Computed values

crystal; case; method; remark; ¹⁷O quadrupolar coupling constant C_Q [MHz]
InGaZnO4 quenched into the amorphous state at 270 K ps⁻¹; "O atom (bonded to 1 In, 2 Ga and 1 Zn; 2.77 Å from the defect) at an O vacancy holding one H (charge -1; as H on metal; the missing O was bonded to 1 In, 1 Ga and 2 Zn; nearest metals Zn at 1.7 Å, Zn at 1.8 Å, Ga at 1.8 Å, In at 2.6 Å and Zn at 3.3 Å)"; HSE06 on r²SCAN geometries; "such values missed their lab check; a learned potential made the glass; it may ionize in a larger cell; metals trap two of the electrons, and in HSE06 such forms are almost never as stable as charge +1"; -3.39